1. gallium nitride (GaN) (P63mc), PKA on the Ga sublattice, wurtzite (B4), 4-fold coordinated by N, 192-atom box at 0 K, initial momentum tilted about 3° from [000-1] and 69° from the bond vector toward a neighbor, with the N atom 3.2 Å ahead lying 0.2 Å off the recoil axis, one simulation with 51.4 eV transferred to the struck atom: r²SCAN molecular dynamics distance of the struck atom from its site (at 5.66 fs) 0.67 Å, distance of the struck atom from its site (at 7.57 fs) 0.89 Å, distance of the struck atom from its site (at 11.44 fs) 1.33 Å, distance of the struck atom from its site (at 17.5 fs) 1.95 Å, distance of the struck atom from its site (at 26.08 fs) 2.51 Å, distance of the struck atom from its site (at 38.18 fs) 2.81 Å
2. indium gallium arsenide InGaAs2, PKA on the Ga sublattice, CuAu-ordered ZB, 4 As neighbours, 144 atoms, 0 K, E_R = 8.29 eV along [-0.75 1 0.93], 65° from the nearest bond, 2.0 Å impact parameter at the In atom 3.6 Å ahead, single run: r²SCAN molecular dynamics distance of the struck atom from its site (at 58.42 fs) 2.36 Å, distance of the struck atom from its site (at 89.14 fs) 3.11 Å, distance of the struck atom from its site (at 135.65 fs) 3.84 Å, distance of the struck atom from its site (at 195.65 fs) 4.51 Å, distance of the struck atom from its site (at 293.15 fs) 4.79 Å, distance of the struck atom from its site (at 435.65 fs) 4.99 Å